{"formula": "tetragonal platinum(II) sulfide", "case": "at a pressure of 3 GPa", "xc": "r²SCAN", "remark": "without LO-TO splitting", "highest-frequency Γ mode without LO–TO splitting [1/cm]": 485}
{"formula": "HgGaSSe", "sg": "R3m", "xc": "rVV10", "formation energy [eV per atom]": -0.2}
{"formula": "Cu2HfP2", "sg": "#164", "case": "at a pressure of 2 GPa", "xc": "r2SCAN+rVV10", "density of states within about 0.2 eV of the Fermi energy [states/eV per atom]": 0.105}
{"formula": "ZrTiP2O", "sg": "C2/m", "xc": "HSE06", "formation energy [eV per atom]": -1.6}
{"formula": "MgSnZn2Te4", "sg": "#82", "xc": "PET-OMAD-S (machine-learned potential)", "volume per atom [Å³ per atom]": 33}
{"formula": "HIrSSe", "sg": "#160", "xc": "MS-PBEl", "calculated bandgap [eV]": 1.8}
{"formula": "zinc selenide", "sg": "#180", "xc": "r2SCAN+D3(BJ)", "ω_max(Γ) of the simulation cell [1/cm]": 236.7}
{"formula": "Pb2GeSn", "sg": "P3m1", "case": "-1.6% biaxial strain in the (0001) plane", "xc": "HSE03", "volume per atom [Å³ per atom]": 34}
{"formula": "LiCuIn2Te4", "sg": "I-42m", "xc": "r²SCAN", "calculated minimum direct band gap [eV]": 0.667}
{"formula": "Ba2LaBiO6", "sg": "C2/m", "xc": "PBEsol", "static dielectric constant ε0": 25}
{"formula": "Hg4Se3Te", "sg": "R3m", "case": "-1.2% biaxial strain in the (11-20) plane", "xc": "r²SCAN", "volume per atom [Å³ per atom]": 31}
{"formula": "CsRbLi2HfSe4", "sg": "#3", "xc": "PBEsol", "direction-averaged optical dielectric constant": 4.146, "polarization-averaged long-wavelength refractive index": 2.036}
{"formula": "LiBeAs", "sg": "P63/mmc", "xc": "r²SCAN", "electron effective mass [m_0]": 0.29}
{"formula": "Li3Ag", "sg": "#65", "xc": "HISS", "density of states within about 0.2 eV of the Fermi energy [states/eV per atom]": 0.340, "mean carrier speed at the Fermi energy [10⁵ m/s]": 8.509}
{"formula": "CsNaPdH2", "sg": "#107", "xc": "PET-MAD-S 1.6 (machine-learned potential)", "volume per atom [Å³ per atom]": 22}
{"formula": "TiGe", "sg": "#198", "case": "constrained to the CrGe lattice", "xc": "PBEsol", "frequency of the lowest Γ-point optical mode (negative values denote imaginary frequencies) [1/cm]": 52.76}
{"formula": "MgAu2Sn", "sg": "#6", "xc": "SevenNet-l3i5 (machine-learned potential)", "remark": "doubtful", "frequency of the lowest Γ-point optical mode (negative values denote imaginary frequencies) [1/cm]": 34.43}
{"formula": "V2Ni2PtPd", "sg": "#25", "case": "(100)-plane biaxial strain: -1.5%", "xc": "HSE06", "remark": "without LO-TO splitting", "highest-frequency Γ mode without LO–TO splitting [1/cm]": 295}
{"formula": "LiTiPdGa", "sg": "#216", "xc": "PBEsol", "volume per atom [Å³ per atom]": 14}
{"formula": "NaLuO2", "sg": "#194", "xc": "r²SCAN", "calculated bandgap [eV]": 4.1}
{"formula": "MgCd5S6", "sg": "#8", "xc": "r²SCAN", "static dielectric constant ε0": 8}
{"formula": "CdHfZn", "sg": "#107", "xc": "r2SCAN+rVV10", "density of states within about 0.2 eV of the Fermi energy [states/eV per atom]": 0.504, "mean carrier speed at the Fermi energy [10⁵ m/s]": 5.707, "directionally averaged bare plasma frequency [eV]": 5.138, "ωp (basal plane) [eV]": 5.717, "ωp ∥ c [eV]": 3.720, "mean ρ0 × λ over crystal directions [10⁻¹⁶ Ω m²]": 11.87}
{"formula": "Mo4S3SeTe4", "sg": "#156", "case": "(0001)-plane biaxial strain: -1.6%", "xc": "r2SCAN+rVV10", "remark": "without LO-TO splitting", "highest-frequency Γ mode without LO–TO splitting [1/cm]": 444}
{"formula": "BaPd2Sn2", "sg": "#12", "case": "+1.6% [100] uniaxial strain", "xc": "r2SCAN+SOC", "density of states within about 0.2 eV of the Fermi energy [states/eV per atom]": 0.515}
{"formula": "ordered Mg0.5Hg0.5S", "sg": "#166", "case": "ε_biax = +1% in the (0001) plane, all other strains zero", "xc": "PBEsol", "static dielectric constant ε0": 9}
{"formula": "Sc3Ir2Ag", "sg": "Cmmm", "xc": "PBEsol", "density of states within about 0.2 eV of the Fermi energy [states/eV per atom]": 0.521, "GH [GPa]": 54.35, "VRH Young's modulus [GPa]": 145.1, "directionally averaged bare plasma frequency [eV]": 4.949, "mean ρ0 × λ over crystal directions [10⁻¹⁶ Ω m²]": 11.59, "Poisson's ratio (Hill)": 0.335}
{"formula": "Ta2Nb2Pt", "sg": "#8", "case": "[010] axis strained by +3.6%, remaining dimensions unchanged", "xc": "SevenNet-l3i5 (machine-learned potential)", "frequency of the lowest Γ-point optical mode (negative values denote imaginary frequencies) [1/cm]": 79.30}
{"formula": "Zr4TiGa", "sg": "#123", "xc": "HSE06", "volume per atom [Å³ per atom]": 21}
{"formula": "D022 TaAl3", "sg": "I4/mmm", "case": "+1.5% shear strain between [100] and [001]", "xc": "PET-OMAD-S (machine-learned potential)", "remark": "without LO-TO splitting", "highest-frequency Γ mode without LO–TO splitting [1/cm]": 342}
{"formula": "Ca2Au4ZnGaIn2", "sg": "#21", "xc": "r²SCAN", "volume per atom [Å³ per atom]": 22}
{"formula": "Sc3AlO", "sg": "#47", "xc": "r²SCAN", "volume per atom [Å³ per atom]": 17}
{"formula": "Ti2Cu3Ag", "sg": "#187", "xc": "SCAN", "density of states within about 0.4 eV of the Fermi energy [states/eV per atom]": 0.654}